{"compound": "orthorhombic C3 Ge2 Sn3", "space_group": "Cmm2, orthorhombic", "method": "PBEsol", "⟨dNN⟩ for Ge [Å]": 2.467}